The band of the C-C stretch of CH3 bonded to C (the lower in wavenumber of 2 such; one mode per cell) at the reacting site after the step O-HfCl3* + iPrOH → O-HfCl2(OiPr)* + HCl (earlier: HfCl4 binds at O-H and loses Cl as HCl) on alpha-cristobalite SiO2 (101) surface carrying 4.9 × 10¹⁴ single silanols/cm² (1.6 nm² cell) was studied in DFT (PBEsol) (remark: not checked against measurements; another conformer than in r2SCAN+rVV10; the product may have lower forms), where its surface-normal component of the infrared intensity per cell equals 0.6 km/mol.